{"formula": "Ni2Al3", "sg": "P-3m1, no. 164", "case": "freestanding 0.47-nm-diameter nanowire oriented along the [10-10] direction, 9 atoms per repeat, as Al5Ni4", "xc": "PBEsol on rescaled r2SCAN geometries", "remark": "not checked against measurements; partly reconstructed from the ideal cut", "excess energy over the bulk crystal (0 K, surplus atoms referred to Ni metal) [eV/atom]": 1.486, "excess energy per nominal surface area (0 K, surplus atoms referred to Ni metal) [J/m²]": 2.08}
{"formula": "Nb3Al", "sg": "Pm-3n, no. 223", "case": "freestanding 1.01-nm-thick (110)-oriented thin film, 11 atomic layers, both faces Nb-terminated and cut 0.92 Å above the next Al layer", "xc": "PBEsol on rescaled r2SCAN geometries", "remark": "not checked against measurements", "excess energy over the bulk crystal (0 K, surplus atoms referred to Al metal) [eV/atom]": 0.453, "excess energy per nominal surface area (0 K, surplus atoms referred to Al metal) [J/m²]": 2.12}
{"formula": "Ta2Si", "sg": "I4/mcm, no. 140", "case": "freestanding 0.98-nm-diameter nanowire oriented along the [001] direction, 24 atoms per repeat, as Ta16Si8", "xc": "PBEsol on rescaled r2SCAN geometries", "remark": "not checked against measurements; partly reconstructed from the ideal cut", "excess energy over the bulk crystal (0 K) [eV/atom]": 1.258, "excess energy per nominal surface area (0 K) [J/m²]": 3.12}
{"formula": "Ni2Si", "sg": "Pnma", "case": "free-standing 0.37 nm thick (010) film, 2 atomic layers", "xc": "PBEsol on rescaled r2SCAN geometries", "remark": "not checked against measurements", "excess energy over the bulk crystal (0 K) [eV/atom]": 0.801, "excess energy per nominal surface area (0 K) [J/m²]": 2.23}
{"formula": "Cu2Al3", "sg": "P-3m1, no. 164", "case": "freestanding 0.99-nm-diameter nanowire oriented along the [10-10] direction, 38 atoms per repeat, as Al22Cu16", "xc": "RPBE on rescaled r2SCAN geometries", "remark": "not checked against measurements; run without spin, though it may be magnetic", "excess energy over the bulk crystal (0 K, surplus atoms referred to Cu metal) [eV/atom]": 0.435, "excess energy per nominal surface area (0 K, surplus atoms referred to Cu metal) [J/m²]": 1.15}
{"formula": "Os2Al3", "sg": "I4/mmm, no. 139", "case": "freestanding 0.63-nm-diameter nanowire oriented along the [110] direction, 10 atoms per repeat, as Al6Os4", "xc": "PBEsol on rescaled r2SCAN geometries", "remark": "not checked against measurements", "excess energy over the bulk crystal (0 K) [eV/atom]": 1.378, "excess energy per nominal surface area (0 K) [J/m²]": 2.55}
{"formula": "Pd2Al3", "sg": "P-3m1, no. 164", "case": "freestanding 0.98-nm-diameter nanowire oriented along the [2-1-10] direction, 20 atoms per repeat, as Al12Pd8", "xc": "r2SCAN meta-GGA", "remark": "not checked against measurements", "excess energy over the bulk crystal (0 K) [eV/atom]": 0.746, "excess energy per nominal surface area (0 K) [J/m²]": 1.84}
{"formula": "HfSi2", "sg": "Cmcm, no. 63", "case": "freestanding 1.89-nm-thick (110)-oriented thin film, 32 atomic layers, both faces Si-terminated and cut 0.38 Å above the next Si layer", "xc": "PBEsol on rescaled r2SCAN geometries", "remark": "not checked against measurements", "excess energy over the bulk crystal (0 K, surplus atoms referred to diamond Si) [eV/atom]": 0.182, "excess energy per nominal surface area (0 K, surplus atoms referred to diamond Si) [J/m²]": 1.72}
{"formula": "ZrSi2", "sg": "Cmcm, no. 63", "case": "freestanding 1.91-nm-thick (110)-oriented thin film, 32 atomic layers, both faces Si-terminated and cut 0.37 Å above the next Si layer", "xc": "PBEsol on rescaled r2SCAN geometries", "remark": "not checked against measurements", "excess energy over the bulk crystal (0 K, surplus atoms referred to diamond Si) [eV/atom]": 0.191, "excess energy per nominal surface area (0 K, surplus atoms referred to diamond Si) [J/m²]": 1.77}
{"formula": "Ti", "sg": "P63/mmc, no. 194", "case": "freestanding 1.86-nm-thick (0001)-oriented thin film, 8 atomic layers", "xc": "PBEsol on rescaled r2SCAN geometries", "remark": "not checked against measurements", "excess energy over the bulk crystal (0 K) [eV/atom]": 0.248, "excess energy per nominal surface area (0 K) [J/m²]": 2.18}
{"formula": "Al2Sc", "sg": "Fd-3m, no. 227", "case": "freestanding 0.95-nm-diameter nanowire oriented along the [110] direction, 21 atoms per repeat, as Al14Sc7", "xc": "RPBE on rescaled r2SCAN geometries", "remark": "not checked against measurements", "excess energy over the bulk crystal (0 K) [eV/atom]": 0.634, "excess energy per nominal surface area (0 K) [J/m²]": 1.31}
{"formula": "AuAl2", "sg": "Fm-3m, no. 225", "case": "freestanding 1.7-nm-thick (100)-oriented thin film, 11 atomic layers, both faces Al-terminated", "xc": "r2SCAN meta-GGA", "remark": "not checked against measurements", "excess energy over the bulk crystal (0 K, surplus atoms referred to Al metal) [eV/atom]": 0.220, "excess energy per nominal surface area (0 K, surplus atoms referred to Al metal) [J/m²]": 1.66}
{"formula": "NbSi2", "sg": "P6222, no. 180", "case": "freestanding 0.48-nm-diameter nanowire oriented along the [0001] direction, 8 atoms per repeat, as Nb3Si5", "xc": "RPBE on rescaled r2SCAN geometries", "remark": "not checked against measurements; partly reconstructed from the ideal cut", "excess energy over the bulk crystal (0 K, surplus atoms referred to Nb metal) [eV/atom]": 1.362, "excess energy per nominal surface area (0 K, surplus atoms referred to Nb metal) [J/m²]": 1.75}
{"formula": "Al3Zr", "sg": "I4/mmm, no. 139", "case": "freestanding 0.79-nm-diameter nanowire oriented along the [110] direction, D023 structure, 16 atoms per repeat, as Al12Zr4", "xc": "RPBE on rescaled r2SCAN geometries", "remark": "not checked against measurements; run without spin, though it may be magnetic", "excess energy over the bulk crystal (0 K) [eV/atom]": 0.823, "excess energy per nominal surface area (0 K) [J/m²]": 1.47}
{"formula": "RuSi", "sg": "Pm-3m, no. 221", "case": "freestanding 3.06-nm-thick (100)-oriented thin film, 21 atomic layers, both faces Si-terminated", "xc": "RPBE on rescaled r2SCAN geometries", "remark": "not checked against measurements", "excess energy over the bulk crystal (0 K, surplus atoms referred to diamond Si) [eV/atom]": 0.098, "excess energy per nominal surface area (0 K, surplus atoms referred to diamond Si) [J/m²]": 1.91}
{"formula": "OsAl", "sg": "Pm-3m, no. 221", "case": "freestanding 0.59-nm-diameter nanowire oriented along the [100] direction, 6 atoms per repeat, as Al3Os3", "xc": "RPBE on rescaled r2SCAN geometries", "remark": "not checked against measurements", "excess energy over the bulk crystal (0 K) [eV/atom]": 1.510, "excess energy per nominal surface area (0 K) [J/m²]": 2.57}
{"formula": "HfN", "sg": "Fm-3m, no. 225", "case": "freestanding 1.8-nm-thick (100)-oriented thin film, 8 atomic layers", "xc": "PBEsol on rescaled r2SCAN geometries", "remark": "not checked against measurements", "excess energy over the bulk crystal (0 K) [eV/atom]": 0.134, "excess energy per nominal surface area (0 K) [J/m²]": 1.71}
{"formula": "W2N", "sg": "I41/amd", "case": "free-standing 0.39 nm thick (001) film, 6 atomic layers, both faces W-terminated and cut 0.14 Å above the next N layer", "xc": "PBEsol on rescaled r2SCAN geometries", "remark": "not checked against measurements", "excess energy over the bulk crystal (0 K) [eV/atom]": 0.780, "excess energy per nominal surface area (0 K) [J/m²]": 2.05}
{"formula": "TiN", "sg": "Fm-3m, no. 225", "case": "freestanding 1.84-nm-diameter nanowire oriented along the [110] direction, 84 atoms per repeat, as Ti42N42", "xc": "r2SCAN meta-GGA", "remark": "not checked against measurements; magnetic here, unlike the bulk, perhaps spuriously", "excess energy over the bulk crystal (0 K) [eV/atom]": 0.351, "excess energy per nominal surface area (0 K) [J/m²]": 2.72}
{"formula": "MoP", "sg": "P-6m2, no. 187", "case": "freestanding 2.05-nm-diameter nanowire oriented along the [0001] direction, 73 atoms per repeat, as Mo37P36", "xc": "RPBE on rescaled r2SCAN geometries", "remark": "not checked against measurements", "excess energy over the bulk crystal (0 K, surplus atoms referred to Mo metal) [eV/atom]": 0.364, "excess energy per nominal surface area (0 K, surplus atoms referred to Mo metal) [J/m²]": 2.05}